α-cristobalite SiO2(101) with 4.9 single silanols per nm², reaction O-H* + AlBr3 → O-AlBr2* + HBr (first ligand exchange), 1.63 nm² cell | HSE06-D3(BJ)//r²SCAN+rVV10 (remark: not checked against measurements) | reactant E_ad (negative for exothermic adsorption): -1.79 eV | overall reaction energy ΔE (isolated reactants → isolated products): -1.29 eV | reaction energy ΔE from non-interacting reactants to adsorbed products, desorption not included: -1.67 eV | energy required to desorb the gaseous product: 0.38 eV
Ge(111) terminated with one H per outermost Ge atom, etch step (*Ge)SiI3 + I(g) → *Ge• + SiI4(g) (I• breaking the last Si-Ge back bond, from the Si side), 1.25 nm² slab cell | r²SCAN+rVV10 (remark: not checked against measurements; without the halogen atom's spin-orbit coupling) | binding energy of the reactant on the surface before reaction (negative if bound): -0.42 eV | energy of reaction at the most favorable site found, from isolated reactants to desorbed products: -0.35 eV
β-Si₃N₄(0001) surface with 6.0 NH₂/nm² and 6.0 NH/nm², reaction N-SiH(NH2)(NMe2)* + NH3 → N-SiH(NH2)2* + HNMe2 (co-reactant's ligand exchange; following N-H* + SiH(NMe2)3 → N-SiH(NMe2)2* + HNMe2 and then N-SiH(NMe2)2* + NH3 → N-SiH(NH2)(NMe2)* + HNMe2; the grafted Si is bonded to one NH of the surface), A_cell = 1.50 nm² | r²SCAN+rVV10 (remark: not checked against measurements) | reactant E_ad (negative for exothermic adsorption): -0.37 eV | overall reaction energy ΔE (isolated reactants → isolated products): 0.14 eV | energy of reaction ΔE_r at the most favourable site studied (reactants and products both separated): 0.07 eV | reaction energy ΔE from non-interacting reactants to adsorbed products, desorption not included: -0.27 eV | energy required to desorb the gaseous product: 0.40 eV
H-saturated Si(100)-2×1 (two H per dimer, one on each Si), reaction Si-H* + SiH2(NHtBu)2 → Si-SiH2(NHtBu)* + tBuNH2 (ligand exchange on a hydrogen-ended surface), A_cell = 1.18 nm² | rev-vdW-DF2//r²SCAN+rVV10 (remark: not checked against measurements) | reactant E_ad (negative for exothermic adsorption): -0.60 eV | overall reaction energy ΔE (isolated reactants → isolated products): 0.15 eV | energy of reaction ΔE_r at the most favourable site studied (reactants and products both separated): 0.07 eV | reaction energy ΔE from non-interacting reactants to adsorbed products, desorption not included: -0.15 eV | energy required to desorb the gaseous product: 0.31 eV